Calculated properties

Within a learned potential, quasi-harmonic to first order, on a structure that the potential relaxed and DFT didn't, Zr₂HgC (P6₃/mmc) is found to have a thermal expansion along c at 300 K by a learned potential of 7.8 10⁻⁶/K.